Computed values

When tetragonal Ni5IrZn4 (P4/mmm, No. 123) is calculated with r2SCAN, the ρ × λ (worst axis) is 11.7 ×10⁻¹⁶ Ω m² and the degree of spin polarization of the current is 22 %.
When DyPdGa (Pnma) is calculated with r2SCAN, the ρ × λ (worst axis) is 24.5 ×10⁻¹⁶ Ω m².
When monoclinic La2Cu3Ga2 (C2/m, No. 12) is calculated with r2SCAN, the ρ × λ (worst axis) is 24.8 ×10⁻¹⁶ Ω m².
When tetragonal Zr2MnSi2 (P4/mbm, No. 127) is calculated with r2SCAN, the ρ × λ (worst axis) is 29.8 ×10⁻¹⁶ Ω m² and the degree of spin polarization of the current is -7 %.
We ran r2SCAN on tetragonal IrPtGa4 (I41/amd, No. 141) and found that its ρ × λ (worst axis) is 11.4 ×10⁻¹⁶ Ω m².
We ran r²SCAN+rVV10 on monoclinic La4PdSe2S (P2/m, No. 10) and found that its ρ × λ (worst axis) is 35.5 ×10⁻¹⁶ Ω m².
When tetragonal IrZnIn4 (I4/mcm, No. 140) is calculated with r2SCAN, the ρ × λ (worst axis) is 19.0 ×10⁻¹⁶ Ω m².
When hexagonal Mg3Ru2Ga3 (P-62m, No. 189) is calculated with r2SCAN, the ρ × λ (worst axis) is 15.8 ×10⁻¹⁶ Ω m².
When orthorhombic SrAg2Zn (Cmcm, No. 63) is calculated with r2SCAN, the ρ × λ (worst axis) is 21.5 ×10⁻¹⁶ Ω m².
We ran r2SCAN on tetragonal ordered Hf0.5Ti0.5CuSn2 (P4mm, No. 99) and found that its ρ × λ (worst axis) is 19.6 ×10⁻¹⁶ Ω m².
When tetragonal La5Au (P4/mmm, No. 123) is calculated with r2SCAN, the ρ × λ (worst axis) is 45.9 ×10⁻¹⁶ Ω m².
We ran r2SCAN on monoclinic Hf2Pd2Zn3 (C2/m, No. 12) and found that its ρ × λ (worst axis) is 20.5 ×10⁻¹⁶ Ω m².
We ran r2SCAN on Zr4MoPd3 (P4/mmm) and found that its ρ × λ (worst axis) is 13.1 ×10⁻¹⁶ Ω m².
When tetragonal Zr2PtZn (P4/mmm, No. 123) is calculated with r2SCAN, the ρ × λ (worst axis) is 11.7 ×10⁻¹⁶ Ω m².
When tetragonal Ca2Pt4Zn3Ge (P-4m2, No. 115) is calculated with r2SCAN, the ρ × λ (worst axis) is 28.0 ×10⁻¹⁶ Ω m².
We ran r2SCAN on rhombohedral Ta3V3Pt2 (R32, No. 155) and found that its ρ × λ (worst axis) is 19.3 ×10⁻¹⁶ Ω m² and its degree of spin polarization of the current is -9 %.
We ran r2SCAN on rhombohedral Ca2Ag5Zn12 (R-3m, No. 166) and found that its ρ × λ (worst axis) is 17.1 ×10⁻¹⁶ Ω m².
We ran r2SCAN on MgPtAu2 (P4/mmm) and found that its ρ × λ (worst axis) is 29.6 ×10⁻¹⁶ Ω m².
We ran r²SCAN+rVV10 on orthorhombic CsVSe3 (C2221, No. 20) and found that its ρ × λ (worst axis) is 310 ×10⁻¹⁶ Ω m².
When V5Rh6Ge (Immm) is calculated with r2SCAN, the ρ × λ (worst axis) is 75.1 ×10⁻¹⁶ Ω m².
We ran r2SCAN on Y3GeOS (P21/m) and found that its ρ × λ (worst axis) is 58.9 ×10⁻¹⁶ Ω m².
We ran r2SCAN on orthorhombic Hf2ZrCo3 (Cmmm, No. 65) and found that its ρ × λ (worst axis) is 15.7 ×10⁻¹⁶ Ω m² and its degree of spin polarization of the current is 52 %.
We ran r²SCAN+rVV10 on monoclinic Y3RuSe (P21/m, No. 11) and found that its ρ × λ (worst axis) is 53.8 ×10⁻¹⁶ Ω m².
When Ag4AsSe3 (Cc) is calculated with r2SCAN, the ρ × λ (worst axis) is 206 ×10⁻¹⁶ Ω m².